We ran DFT (r2SCAN) on a (110)-oriented surface of LiMg$_2$Pt (Fm$\bar{3}$m) (t$_{film}$ = 4.5 Å) and found that its workfunction is 3.6 eV.